Computed values

HSE06 + spin-orbit coupling gives valence-band holes in triclinic C6H6KNaO7 (space group P-1) a thermopower at 900 K for a doping level of 1e+18 cm⁻³ of 786 uV/K, a thermopower at 900 K for a doping level of 1e+19 cm⁻³ of 588 uV/K, a thermopower at 900 K for a doping level of 1e+20 cm⁻³ of 389 uV/K and a thermopower at 900 K for a doping level of 1e+21 cm⁻³ of 187 uV/K.
HSE06 + spin-orbit coupling gives electrons in the conduction band of tetragonal Cd2GeSiAs4 (space group I-4) a thermopower at 900 K for a doping level of 1e+18 cm⁻³ of -338 uV/K, a thermopower at 900 K for a doping level of 1e+19 cm⁻³ of -181 uV/K and a thermopower at 900 K for a doping level of 1e+20 cm⁻³ of -128 uV/K.
r²SCAN + spin-orbit coupling gives valence-band holes in monoclinic BeGeAsP (space group Cc) (remark: The undoped crystal's own electrons and holes change the coefficient by 10 μV/K or more up to 10¹⁸ per cm³ at 900 K, and the second set's often at heavier doping and lower temperature too. Those values hang on the gap, and on giving electrons and holes the same relaxation time. r2SCAN usually makes a gap too narrow. HSE06 gives these bands a gap of 1.33 eV) a thermopower at 900 K for a doping level of 1e+18 cm⁻³ of 579 uV/K, a thermopower at 900 K for a doping level of 1e+19 cm⁻³ of 432 uV/K, a thermopower at 900 K for a doping level of 1e+20 cm⁻³ of 248 uV/K and a thermopower at 900 K for a doping level of 1e+21 cm⁻³ of 103 uV/K.
HSE06 + spin-orbit coupling predicts that electrons in brucite Mg(OH)2 (space group P-3m1) has a thermopower at 900 K for a doping level of 1e+18 cm⁻³ of -534 uV/K, a thermopower at 900 K for a doping level of 1e+19 cm⁻³ of -338 uV/K and a thermopower at 900 K for a doping level of 1e+20 cm⁻³ of -156 uV/K.
r²SCAN + spin-orbit coupling predicts that electrons in the conduction band of monoclinic Ca2ZnMoO6 (space group P21/c) has a thermopower at 900 K for a doping level of 1e+18 cm⁻³ of -840 uV/K, a thermopower at 900 K for a doping level of 1e+19 cm⁻³ of -641 uV/K, a thermopower at 900 K for a doping level of 1e+20 cm⁻³ of -443 uV/K and a thermopower at 900 K for a doping level of 1e+21 cm⁻³ of -249 uV/K.
r²SCAN + spin-orbit coupling gives valence-band holes in triclinic Cd(C2H6OS)2(SCN)2 (space group P-1) a thermopower at 900 K for a doping level of 1e+18 cm⁻³ of 814 uV/K, a thermopower at 900 K for a doping level of 1e+19 cm⁻³ of 616 uV/K, a thermopower at 900 K for a doping level of 1e+20 cm⁻³ of 417 uV/K and a thermopower at 900 K for a doping level of 1e+21 cm⁻³ of 219 uV/K.
HSE06 + spin-orbit coupling gives electrons in pyrochlore Lu2Ti2O7 (space group Fd-3m) a thermopower at 900 K for a doping level of 1e+18 cm⁻³ of -756 uV/K, a thermopower at 900 K for a doping level of 1e+19 cm⁻³ of -558 uV/K, a thermopower at 900 K for a doping level of 1e+20 cm⁻³ of -365 uV/K and a thermopower at 900 K for a doping level of 1e+21 cm⁻³ of -196 uV/K.
r²SCAN + spin-orbit coupling gives electrons in the conduction band of rhombohedral LiScS2 (space group R-3m) a thermopower at 900 K for a doping level of 1e+18 cm⁻³ of -703 uV/K, a thermopower at 900 K for a doping level of 1e+19 cm⁻³ of -505 uV/K, a thermopower at 900 K for a doping level of 1e+20 cm⁻³ of -309 uV/K and a thermopower at 900 K for a doping level of 1e+21 cm⁻³ of -136 uV/K.